Calculated properties

At the DFT (PBEsol) level, KCuTe(112̄0) surface (P6̄m2) (15.4 Å film) shows a computed band gap of 1.02 eV. At the r2SCAN meta-GGA level, Nb₂PtAl₃(101̄0) surface (P6₃/mmc) (4.5 Å film) shows a computed band gap of 0.00 eV.